{"formula": "3C-SiC(001)-2×1:H", "case": "neutral N atom on Si's site, in-plane supercell area 1.52 nm²", "xc": "r²SCAN+rVV10", "remark": "includes a rearrangement of the surface", "bond-averaged d(N–host) for N in the surface atomic layer [Å]": 1.75, "mean bond length of N to its host neighbors in the third layer below a dimer row [Å]": 1.55}
{"formula": "Si(001)-(2×1)-Br surface", "case": "neutral N atom on Si's site, in-plane supercell area 2.36 nm²", "xc": "r²SCAN+rVV10", "remark": "includes a rearrangement of the surface", "mean nitrogen–host bond length in the third atomic layer between the dimer rows [Å]": 1.84, "mean bond length of N to its host neighbors in the third layer below a dimer row [Å]": 1.82, "average length of the N–host bonds in the fourth atomic layer, in the trough between dimer rows [Å]": 1.84, "mean nitrogen–host bond length in the fourth atomic layer under a dimer row [Å]": 1.83, "average N–host bond length for N in the sixth atomic layer [Å]": 1.84}
{"formula": "AlSb(110) clean surface", "case": "neutral N atom on Sb's site, in-plane supercell area 1.61 nm²", "xc": "r²SCAN+rVV10", "bond-averaged d(N–host) for N in the surface atomic layer [Å]": 1.86, "average bond distance ⟨r⟩ to the surrounding host atoms for N in the second atomic plane [Å]": 2.00, "mean N–host bond distance with N in the 3rd atomic layer [Å]": 2.02, "average N–host bond length in the fourth layer [Å]": 2.03, "average N–host bond length for N in the sixth atomic layer [Å]": 2.04}